First-principles data

compound  space group  functional  result
LaSc(BO3)2  #167  PBE  cell volume per atom 12.1 Å³/atom
LaThAl2  I-4m2  r2SCAN  mass density 6.26 g/cc; cohesive energy of the solid 4.64 eV/atom; density of states at the Fermi level 0.703 per eV per atom
Cs2AgAsI6  #225  r2SCAN  theoretical energy band gap 0.52 eV
Rb3As2I9  #164  r2SCAN+rVV10  theoretical energy band gap 1.39 eV
Ti2SnB  #63  r2SCAN  magnetization M 0.00 μB/atom
TaPd  P4/nmm  PBE  G 69.7 GPa; elastic modulus (E) 188 GPa
TlBi  P4/mmm  r2SCAN  magnetization M 0.00 μB/atom
K2PdC2  #194  r2SCAN  formation enthalpy -0.02 eV/atom